Crystal & Space group & Functional & Colour CIELAB (L*) & Colour CIELAB (a*) & Colour CIELAB (b*) & Colour CIELAB (C*) \\
\hline
Zn$_{6}$Au$_{5}$La$_{3}$ & Immm & r2SCAN & 83 & -2 & 7 & 7 \\
Au$_{5}$CuMg$_{6}$ & Cmmm & r2SCAN & 95 & -1 & 0.00 & 1 \\
Au3In2Sb & Cmcm & r2SCAN & 90 & -1 & 3 & 3 \\
Au$_{2}$AgMg$_{2}$ & P4/mbm & r2SCAN & 93 & 0.00 & 2 & 2 \\
In$_{2}$YBa & P4/mmm & r2SCAN & 82 & -1 & 6 & 6 \\
SnRhZr & P-62m & r2SCAN & 78 & -1 & 1 & 1 \\
Ga$_{4}$Au$_{2}$Na & Pnma & r2SCAN & 84 & 2 & 1 & 2 \\
Mg6CrVO8 & P4/mmm & r²SCAN+U & 31 & -2 & -5 & 5 \\